Formula & Symmetry & Case & experiment & Functional & Remark & EA [eV] \\
\hline
(100)-oriented Sr2CdAs2 surface & No. 36 & 8.8 Å thin film & - & PBEsol+D3(BJ) & - & 3.3 \\
BaTiO3 & C2/c & (001) surface, 11.9 Å film & BaTiO3 (P4mm): electron affinity = 3.82 eV & HISS & - & 1.1 \\
Sr2PdO4 & Pbam & (010) surface, 14.6 Å film & - & HISS+SOC & - & 2.4 \\
ceria (CeO2) & No. 225 & (111) facet, 9.3 Å thin film & CeO2 (Fm-3m): electron affinity = 4 eV (from conduction band minimum versus vacuum) & DFT (r2SCAN) & - & 4.4 \\
YBr3 & - & sheet & - & hybrid DFT (HSE06) & - & 3.0 \\
Al2SbBi & - & film with its surfaces parallel to the (110) planes, thickness ≈ 9 Å, As substituted for the outermost Bi & - & hybrid DFT (HSE06) & - & 4.0 \\
(010)-oriented Cd4HgS4Te surface & No. 8 & 8.4 Å thin film & - & hybrid DFT (HSE06) & - & 4.0 \\
(100)-oriented CsRbH2Cl4 surface & No. 97 & 3.6 Å thin film & - & HISS+SOC & - & 1.3 \\
(100)-oriented ZnInNO surface & No. 29 & 8.8 Å thin film & - & DFT-PBEsol & - & 4.9 \\
USbAsO6 & No. 8 & nanosheet, layer count 1 & - & HISS & doubtful & 2.8 \\
BiNbO4 & I41/a & (001) surface, 8.4 Å film & - & HSE12 & - & 3.8 \\
Li2CaAg2P2 & R-3m & (10-11) surface, 10.9 Å film & - & hybrid DFT (HSE06) & - & 2.9 \\
KZnP & P63/mmc & (11-20) surface, 8.1 Å film & - & DFT (r2SCAN) & - & 2.1 \\
In2HfSe3 & P21/m & sheet, 1 layer & - & rVV10 & - & 3.8 \\
(010)-oriented TlHClBr surface & No. 8 & 7.5 Å thin film & - & HLE17 & - & 3.1 \\
(100)-oriented CaHfV2O8 surface & No. 119 & 7.0 Å thin film & - & hybrid DFT (HSE06) & - & 4.1 \\
α-quartz GeO2 & P3121 & (10-11) surface, 13.8 Å film & - & r2SCAN+D3(BJ) & - & 6.8 \\
BiAs3Se6 & P21/m & (010) surface, 7.7 Å film & - & DFT-PBEsol & - & 4.6 \\
Sr2Sb2Te & - & film with its surfaces parallel to the (101) planes, ~12 Å thick, indexed on the ordered crystal's axes, outermost Sb replaced by Bi & - & DFT (r2SCAN) & - & 2.2 \\
(11-20)-oriented ScSH surface & No. 187 & 5.2 Å thin film & - & HSE03 & - & 3.5 \\
Mg2STe & R3m & (11-20) surface, 8.5 Å film & - & PBEsol+SOC & - & 3.3 \\
(100)-oriented Ca2CdAs2 surface & No. 36 & 8.6 Å thin film & - & hybrid DFT (HSE06) & - & 3.2 \\
HfZr4Se10 & No. 12 & nanosheet, layer count 1 & - & optB88-vdW & - & 5.3 \\
(100)-oriented In2AlAs3 surface & No. 5 & 18.9 Å thin film & - & DFT-PBEsol & - & 4.3 \\